DFT results

compound, space group, case, functional, shear modulus [GPa], tensile modulus [GPa]
La₃AlCl₃, "Pm-3m, cubic", NM calculation, r²SCAN, 26.8, 67.1
EuCo₂P₂, "I4/mmm, tetragonal", -, r²SCAN, 51, 128
MoFeP, "P-62m, hexagonal", NM calculation, r²SCAN, 137, 353
GdZnGa, "P6₃mc, hexagonal", -, r²SCAN, 60, 143
LaAu₂Sn, "R-3m, rhombohedral", NM calculation, r²SCAN, 20, 56
ScTi2CuB5, Cmcm, no spin, r²SCAN, 179, 414
Hf2IrB2, P4/mbm, -, r²SCAN, 176, 427
FeCo₂As, "Fm-3m, cubic", -, r²SCAN, 59.9, 160
D019 MoIr₃, -, -, GGA-PBE, 192, 485
Eu₂RhSi₃, "C222₁, orthorhombic", -, r²SCAN, 45, 114
CsNaLa2O4, Pm, -, r2SCAN+rVV10, 27, 69
MnAl₂BO₆, "P2₁, monoclinic", -, r2SCAN+U, 115, 289
Ag₂HgO₂, "C2/c, monoclinic", NM calculation, r2SCAN+rVV10, 11, 32
TcPt₃, "Pm-3m, cubic", -, r²SCAN, 89, 239
VCoGe, "Pnma, orthorhombic", NM calculation, r²SCAN, 95, 248
CrMnAs₂, "P-3m1, trigonal", -, r²SCAN, 49, 122